DFT results

The Hg_Ga defect in ScPtGa [No. 157] (1 in 9) was studied in OFR2 (remark: doubtful: it includes the strain energy of another functional's geometry), where its substitution energy equals 1.0 eV.
LaZnAl [No. 12] was studied in MACE-MPA-0 (machine-learned potential), where its shear modulus (Hill average) equals 28.68 GPa, its Young's modulus (Hill average) equals 73.00 GPa, its Poisson's ratio (Hill average) equals 0.273, its longitudinal speed of sound in a polycrystal equals 4.103 km/s, its transverse speed of sound in a polycrystal equals 2.294 km/s and its elastic Debye temperature equals 265.5 K.